## IrBiBa$_{2}$O$_{6}$ (100) surface (space group P$\bar{1}$), terminated by a half-occupied layer of Bi over O, from the bulk band edges
r2SCAN results
electron affinity χ: 2.9 eV